| Crystal | Symmetry | Functional | Calculated electronic band gap [eV] |
|---|---|---|---|
| Ge1 O8 Si1 Zr2 | I-4m2, #119 | GW (G₀W₀@r²SCAN) | 6.9 |